Calculations on an O atom (bonded to 1 In, 2 Ga and 1 Zn; 2.87 Å from the defect) at an O vacancy (charge 0; the missing O was bonded to 1 Ga and 3 Zn; nearest metals Ga at 1.5 Å, Zn at 1.5 Å, Zn at 2.6 Å, Zn at 2.7 Å and Ga at 3.6 Å) in amorphous InGaZnO4 with HSE06 on r2SCAN geometries (remark: such values missed their lab check; a learned potential made the glass) yield a quadrupole coupling C_Q of ¹⁷O of 3.70 MHz. With LAK on r2SCAN geometries, we obtain for an O atom (bonded to 2 In and 1 Ga; 2.92 Å from the defect) at interstitial H (charge +1; as a hydroxyl; nearest metals In at 2.4 Å, In at 2.5 Å, Ga at 2.6 Å, In at 2.8 Å and In at 3.0 Å) in amorphous In-Ga-Zn oxide (In:Ga:Zn = 2:1:1) (remark: such values missed their lab check; a learned potential made the glass) a quadrupole coupling C_Q of ¹⁷O of 3.52 MHz. Calculations on an O atom (bonded to 4 In at 2.16 to 2.35 Å) in amorphous In2O3 (defect-free, melt-quenched sample 1) with r2SCAN meta-GGA (remark: such values missed their lab check; a learned potential made the glass) yield a quadrupole coupling C_Q of ¹⁷O of 1.28 MHz and a field-gradient asymmetry η of 0.23. With HSE06 on r2SCAN geometries, we obtain for an O atom (bonded to 2 In and 1 Zn; 3.34 Å from the defect) at interstitial H (charge +1; as a hydroxyl; nearest metals Zn at 2.5 Å, Zn at 2.5 Å, In at 2.8 Å, In at 2.9 Å and In at 3.1 Å) in amorphous ternary oxide containing indium and zinc in a mole ratio of 1 to 1 (remark: such values missed their lab check; a learned potential made the glass) a quadrupole coupling C_Q of ¹⁷O of 4.55 MHz.